DFT results

rVV10 run on GeSb2Se2Te2 (R3m), V_Te^× center (next to 3 Sb), simulation box of 28 atoms finished: mean outward displacement of first-shell atoms from the defect site = -0.180 Å, maximum change in position of a host atom = 0.390 Å
PBE+D4 run on B2 ClK(110) slab (Pm-3m), film thickness 16.3 Å (remark: doubtful: it includes the strain energy of another functional's geometry) finished: specific surface energy = 0.25 J m-2; vs measured: ClK (Fm-3m): mean surface energy = 0.11 J/m² (298 K)
revPBE run on O3Sc2 (R-3c) (remark: doubtful: it includes the strain energy of another functional's geometry) finished: formation energy from the elements = -3.42 eV per atom; vs measured: O3Sc2 (cubic, Ia-3): formation enthalpy = -1908 kJ/mol (298 K)
PW91 run on N2OSiTi(010) slab (Cc), film thickness 11.6 Å (remark: doubtful: it includes the strain energy of another functional's geometry) finished: specific surface energy = 1.60 J m-2